According to PBEsol on HSE06 geometries, substitutional zinc on the aluminum site in α-aluminum oxide (R-3c, no. 167) (charge +1, spin 1, about C3 symmetry, nucleus: Al with 6 O at 1.84 to 1.96 Å, 1.9 Å from the atom with the most spin, mean of 3 alike) (remark: the sign means little, as η is near 1) has a quadrupole coupling constant CQ(²⁷Al) of -2.13 MHz.
At the PBEsol level, Y-doped rutile TiO2 with 1 Y replacing Ti and 1 interstitial Li per 8 formula units (stress-free P1 cell, most stable atomic arrangement found, axes from the ideal rutile unit cell (a ≤ b)) (remark: the same calculation in PBEsol on the r2SCAN+rVV10 structure missed its lab check) shows an aa component of the electronic dielectric tensor of 5.51, an ε^∞_bb of 5.71 and a high-frequency dielectric constant along c of 6.81.
According to HISS, the O-site F dopant in amorphous InGaZnO (In/Ga/Zn = 2/1/3) (on a fourfold-coordinated O site with Zn (1.98, 2.08 Å) and In (2.17, 2.22 Å) neighbors in the defect-free host) (remark: a learned potential made the glass; not checked against measurements; one site in one model) has an energy change on filling the oxygen vacancy from ½F2 (charge 0 before and +1 after, Fermi level at the conduction band edge, negative if favourable) of -5.05 eV and an energy change on filling the oxygen vacancy from ½F2 (charge +2 before and +1 after, Fermi level at the conduction band edge, negative if favourable) of -5.39 eV.
At the r2SCAN ΔSCF on r2SCAN+rVV10 geometries level, an O atom (bonded to N and Si of the surface) of adsorbed atomic O on amorphous Si3N4 surface with 4.3 NH2 and 4.3 NH groups per nm² (adsorption density 0.86 nm⁻²) (remark: not checked against measurements; one small patch, and a learned potential made the glass; the surface is metastable, as it has a lower form; a bond of the surface opens; less sure, as electrons probably drifted into a level that the hole pulls down) shows a ΔBE(O 1s) vs. gas-phase H2O (reference O bonded to 2 H) of -4.04 eV and a final-state effect on the O 1s core-electron binding energy shift from O bonded to 2 H in gaseous H2O of -3.45 eV.
According to r2SCAN+rVV10, a pristine freestanding hexagonal SiO2 bilayer with one O2 molecule on it (in its well within the opening) has a center-of-mass distance from the midplane of the sheet of 0.00 Å, an acute angle between the molecule's axis and the sheet's normal of 1 degrees, a Bader charge of the molecule of -0.04 e, a shortest distance from the molecule's O to the sheet's O of 3.02 Å, a min. r(O_mol···Si_sheet) of 3.19 Å and a O-O bond length in the molecule of 1.225 Å.
At the HSE06 + a hydrogenic model with r2SCAN's band mass level, copper in an interstitial position in bixbyite indium(III) oxide (remark: a lower state may be missing; less sure for a partly filled d or f shell; the host's gap may be too narrow; this method missed its lab check) shows an E(+/0) - E_VBM of 2.58 eV and an E_CBM - E(+/0) of 0.03 eV.
At the ωB97M-V//ωB97X-D3(BJ) level, the gas-phase protolysis AlH(CH3)2 + H2O2 → Al(CH3)2(OOH) + H2 shows an Eckart transmission coefficient for the highest-energy transition state at 100 °C of 1, an Eckart transmission coefficient for the highest-energy transition state at 200 °C of 1, an Eckart transmission coefficient for the highest-energy transition state at 300 °C of 1 and an Eckart transmission coefficient for the highest-energy transition state at 400 °C of 1.
At the rev-vdW-DF2 level, Re(C5H5)(CO)3(s) (molecular crystal, space group P21/c, Z = 4 in the primitive cell, hypothetical structure based on the Mn analogue) (remark: this method missed its lab check on differences between like compounds; this functional's sublimation energies depend on the pseudopotentials) shows a ΔE_sub (static, no vibrations) of 90.7 kJ/mol, a ΔH_subl at T = 298 K of 84.2 kJ/mol, a static sublimation energy without molecular relaxation of 91.2 kJ/mol and a ΔE_intra (crystal conformation → relaxed gas-phase conformation) of -0.6 kJ/mol.
According to a collision-limit estimate on CCSD(T)//PBE0-D3(BJ), the gas-phase reaction GeH2Et2 → GeHEt2 + H (remark: not checked against measurements) has a common logarithm of an upper bound on the high-pressure-limit rate constant in s⁻¹ at 200 °C of -22.5, a common logarithm of an upper bound on the high-pressure-limit rate constant in s⁻¹ at 300 °C of -15.6 and a common logarithm of an upper bound on the high-pressure-limit rate constant in s⁻¹ at 400 °C of -10.7.
At the B2GP-PLYP-D3(BJ)//ωB97X-D3(BJ) level, the gas-phase dissociation O2CH → HCO + O (parent molecule: the neutral radical of the formato ligand) (remark: not checked against measurements) shows a ΔE_diss(0 K) of 4.04 eV.
At the HSE06 level, substitutional fluorine on the oxygen site in tetragonal tin monoxide (each chemical potential set to the energy per atom of the pure element) (remark: an unsure finite-size correction; not checked against measurements) shows a midgap formation energy of -0.34 eV, a defect charge state q (EF at midgap) of 1 e and a charge-state +1 formation energy (EF at the VB maximum) of -0.51 eV.
At the PBE0-D3(BJ)//ωB97X-D3(BJ) level, the gas-phase dissociative ionization e⁻ + Ge(OMe) → Ge + OCH3⁺ (rearranged) + 2 e⁻ (remark: not checked against measurements; an atom's spin-orbit lowering may be too small) shows a 0 K thermochemical limit for the reaction of 10.91 eV.
At the PBEsol ΔSCF on r2SCAN+rVV10 geometries level, a surface Al atom (bonded to 6 Ru and 4 Al, and to C of the adsorbate; level with the adsorbate-free surface's top heavy atom) beside intact adsorbed CH3 on bare, unpassivated (110) RuAl (adsorption density 1.00 nm⁻²) (remark: its lab check passed, but had no case like this; its calibration, in a metal, may not carry over) shows an EB(Al 2p3/2) (EF = 0, calibrated to one experimental line) of 72.17 eV.
According to r2SCAN+rVV10, the reaction [C5H6O2]H* + MoCl5 → [C5H6O2]MoCl4* + HCl at a full inhibitor layer of acetylacetone (enol) (bound by Hacac → C5H7O2* + ½ H2; 2.4 per nm²) on clean (111) facet of Pt (surface cell area 1.67 nm²) has a Bader atomic charge of the O atom taking part in the reaction, at the transition state of -1.23 e, a Bader atomic charge of the H atom taking part in the reaction, at the transition state of 0.43 e, a Bader atomic charge of the Mo atom taking part in the reaction, at the transition state of 1.91 e and a Bader atomic charge of the Cl atom taking part in the reaction, at the transition state of -0.42 e.
At the HSE06 (relaxed in HSE06) level, a defect of charge +2 consisting of holes self-trapped as a peroxide in an amorphous oxide of indium, gallium and zinc in the atomic ratio 3:1:1 (on atoms up to a few Å from a valence-band-edge O atom initially bound to Zn at 1.88 and 1.97 Å and to In at 2.09 Å) (remark: a learned potential made the glass; not checked against measurements, and a related check on crystals missed; one site in one model) shows an effective Hubbard correlation energy U of the defect of -0.37 eV.
According to r²SCAN, substitutional lanthanum on the yttrium site in bixbyite yttria (8a site, CN = 6 (O), d_avg = 2.28 Å) has a Bader charge of the La atom in charge state 0 of 2.10 e and a Bader charge of the La atom in charge state -1 of 1.72 e.
At the PBEsol + Boltzmann transport with a constant mean free path level, SrHgPb (P63mc, no. 186) (r2SCAN lattice parameters and atomic positions) (remark: the same calculation in r2SCAN missed its lab check) shows an ordinary low-field Hall coefficient RH for B ∥ a at 295 K (negative for electrons) of -46.3 ×10⁻¹⁰ m³/C, an ordinary weak-field Hall coefficient at 295 K with the field along the c axis (negative for electron-like carriers) of -24.3 ×10⁻¹⁰ m³/C and a direction-averaged initial slope dρ_H/dB of the ordinary Hall resistivity at 295 K (negative if electron-like) of -38.9 ×10⁻¹⁰ m³/C.
According to PBE0-D3(BJ)//ωB97X-D3(BJ), the gas-phase ion-pair formation e⁻ + BMe2(OSiMe3) → BMe2⁺ + OSiMe3⁻ + e⁻ (remark: not checked against measurements) has a 0 K thermochemical limit for the reaction of 9.54 eV.
According to scalar-relativistic Hartree-Fock, a two-atom system of uncharged H and Si in free space (lowest state found, E(AB) − E(A) − E(B)) (remark: not checked against measurements) has an interatomic potential at 1.2 Å of -0.975 eV.
At the r2SCAN+rVV10 level, the reaction 1/2 N2(g) → N(surface) on Cu(111) surface carrying 13.7 adsorbed nitrogen atoms per nm², with no termination before adsorption (0.66 nm² supercell) (remark: this method missed its lab check; a rebuilt layer, which a real surface needn't reach) shows an average ΔE of reaction over the coverage range from zero to the present coverage of 0.97 eV and an average reaction energy from 9.1 per nm² to this coverage of 1.26 eV.
At the RPBE level, B at the Ir/α-Al2O3 coincidence phase boundary, (111) plane of Ir against the Al-terminated (0001) plane of α-Al2O3 (A = 0.77 nm² per solute, coincidence lattice of 3:1 surface meshes, azimuthal rotation 30°, Al2O3 strained by -1.1% and -1.1%) (remark: not checked against measurements; an idealized interface, with no sites tried inside the Al2O3; the cell's two interfaces act on each other across the thin layer) shows an E_seg at the most stable segregation site, relative to an interstitial site in bulk Ir (negative if bound) of -1.43 eV.
At the HSE06 on r2SCAN geometries level, an In atom (neighbours O at 2.09, 2.10, 2.14, 2.20 and 2.57 Å; nearest metal Zn at 2.95 Å; 2.24 Å from the defect) at an O vacancy (charge +1; the missing O was bonded to 3 In; nearest metals In at 2.0 Å, In at 2.0 Å, In at 2.2 Å, Zn at 3.2 Å and Zn at 3.2 Å) in In-Zn-O in the amorphous phase (In:Zn at. ratio 1:5) (remark: a learned potential made the glass; it may ionize in a larger cell; this form is never the stable one in HSE06) shows a l = 0 component of the spin population in the atom's PAW augmentation sphere of 0.018 electrons, a p component of the local spin magnetization in the PAW sphere of 0.022 electrons and a d-projected spin population within the atomic PAW sphere of 0.010 electrons.
At the PBEsol + Landauer transport level, Cl substituting for Cu at the (211) twin boundary in θ-CuAl2 (2.71 solute atoms per nm²) (remark: the same calculation in r2SCAN missed its lab check on pure metals' clean boundaries; may include another fault beside the boundary; the solute changed the boundary's structure; may not be converged) shows an additional specific resistance due to the solute of 0.119 fΩ m², a RA of 0.985 fΩ m², an average electron reflection coefficient of 49.3 % and a ballistic Landauer conductance per unit area of 0.5006 ×10¹⁵ S/m².
According to RPBE//rev-vdW-DF2, RhCl* dissociation to Rh* and Cl* on Rh(211) at a preadsorbed O coverage of 7.5 nm⁻² (supercell area of 1.07 nm²) (remark: the barrier may be far too high, as the path may not begin at the reactant's lowest pose; the surface itself rearranges; the layer rearranges into a higher form than its reference, and a lower one may exist) has a transition-state energy relative to the separately adsorbed products of 0.43 eV and a ΔΔE_TS (covered − clean, each vs. gas phase) of 1.08 eV.
At the r²SCAN level, interstitial H near the Si(001)/Si4O5N2 interface (0.4 Å from interface 2 into the Si, q = +1: bonded to 1 Si, q = -1: bonded to 1 Si) (remark: one site in one model; one charge is only metastable; the same calculation in HSE06 missed its lab check) shows an Et − Ev (0/-1), Si of 0.79 eV.
According to TASK on r2SCAN geometries, Al-doped 3C-SiC (F-43m) with 3.12% of the Si sites substituted (1.5×10²¹ cm⁻³) (periodic dopants in the neutral charge state, lattice vectors of the r2SCAN-relaxed undoped host, spin-orbit effects omitted) (remark: not checked against measurements) has a band velocity at EF normalised to the undoped value after correction for band folding by the dopant array of 0.95, a band-unfolding weight on the Fermi surface of 87 %, an Al-derived fraction of the band at the Fermi level EF of 2.5 % and a projected weight of the undoped band on the atom to be replaced, at the Fermi surface of 0.8 %.
According to a collision-limit estimate on ωB97M(2)//PBE0-D3(BJ), the gas-phase reaction Se(iBu)2 → Se(iBu) + iBu (remark: not checked against measurements) has a common logarithm of an upper bound on the high-pressure-limit rate constant in s⁻¹ at 200 °C of -10.1, a common logarithm of an upper bound on the high-pressure-limit rate constant in s⁻¹ at 300 °C of -4.7 and a common logarithm of an upper bound on the high-pressure-limit rate constant in s⁻¹ at 400 °C of -0.9.
At the r2SCAN+rVV10 level, NaCl-type GaN with Er substituting 8.33% of the cations (zero stress, one Ga44Er4N48 special quasirandom structure (SQS)) (remark: not checked against measurements) shows a unit-cell dimension a of 4.277 Å.
At the RPBE on rescaled rev-vdW-DF2 geometries level, the Ti_Co defect 3.0 Å beneath the Co/Si-terminated (100) surface of CoSi (remark: the same calculation in rev-vdW-DF2 missed its lab check on pure metals) shows a segregation energy relative to the equivalent site 4.3 Å below the surface (negative if this site is favored) of -0.51 eV.
At the B3LYP-D4/C-PCM with no outer waters level, aqueous [Fe(C2H2O2S)(H2O)4]⁺ (octahedral, sextet, ligand bound by 1 carboxyl O and 1 thiol S; ligand, in any protonation state: thioglycolate) (remark: a ligand is largely a radical, so the oxidation state is only formal) shows a largest harmonic vibrational wave number ν̃ of 3820 cm^-1.
According to HSE06 on r2SCAN geometries, 4H-SiC (P63mc) with N on 1.56% of the C sites (7.6×10²⁰ cm⁻³) (periodic array of neutral dopants, site beside 4 Si (quasi-cubic), at the undoped r2SCAN lattice, site symmetry 3m, no spin-orbit coupling) (remark: this method missed its lab check; another form is close in energy, and other methods may prefer it) has a calculated host band gap change from the same number of free electrons alone (jellium countercharge, no dopant atoms) of -0.026 eV, a m*_opt (undoped host + jellium, same electron concentration) of 0.408 mₑ and an unscreened ħω_p (undoped host, same electron count, jellium background) of 1.60 eV.
At the RPBE level, silicon (Fd-3m, no. 227) (under (111)[1-10] shear, all other stress components relaxed) shows a τ_true(γ = 21%) of 8.41 GPa, a τ_true(γ = 24.5%) of 8.77 GPa, a τ_true(γ = 28%) of 8.80 GPa and a τ_true(γ = 31.5%) of 8.47 GPa.